{"formula": "scandium antimonide (Sc5Sb2)", "sg": "Cmcm, orthorhombic", "case": "(010) surface", "xc": "the study of adsorption in BEEF-vdW (on RPBE's structures)", "spread of the adsorption energy of O over BEEF-vdW's ensemble [eV]": 0.33}
{"formula": "I-phase Cu2MoS4", "xc": "r²SCAN+rVV10", "bulk modulus [GPa]": 33}
{"formula": "titanium oxide (TiO)", "sg": "Fm-3m, cubic", "case": "NSP calculation", "experiment": "TiO (cubic, Fm-3m): formation enthalpy -519.7 kJ/mol (298 K)", "xc": "r2SCAN", "formation energy [eV per atom]": -2.5}
{"formula": "As1 Ru1 Se1", "sg": "P21/c, monoclinic", "xc": "r2SCAN", "magnetic moment [μB per atom]": 0.0}